r²SCAN+rVV10 predicts that a Si atom (in C3H7Cl2Si; bonded to C and 2 Cl, and to 2 O of the surface) of the adsorbed product of the step O-H* + Si(nPr)Cl3 → O-Si(nPr)Cl2* + HCl on surface-hydroxylated m-HfO2(-111) (2.3 OH_t and 2.3 OH_br per nm²) (areal coverage of 0.76 per square nanometer) (remark: the product may have lower forms) has a length of the Si–C bond of 1.89 Å, a minimum bond distance r_min(Si–Cl) of 2.25 Å, a largest bond length d(Si–Cl) of 2.29 Å, a minimum adsorbate–substrate bond length d(Si–O) of 1.64 Å, a longest Si–O bond length to the surface of 1.78 Å and a Δz above the uppermost heavy atom of the adsorbate-free surface of 0.6 Å.

r²SCAN+rVV10 gives a Si atom (in C3H9Si; bonded to 3 C, and to O of the surface) of the adsorbed product of the step O-H* + SiMe3Cl → O-SiMe3* + HCl on hydroxylated α-cristobalite SiO2(101) (single silanols, 4.9 OH/nm²) (areal coverage of 0.61 per square nanometer) (remark: the product may have lower forms) a length of the Si–C bond of 1.86 Å, a Si–O bond length to the surface of 1.66 Å and a Δz above the uppermost heavy atom of the adsorbate-free surface of 1.3 Å.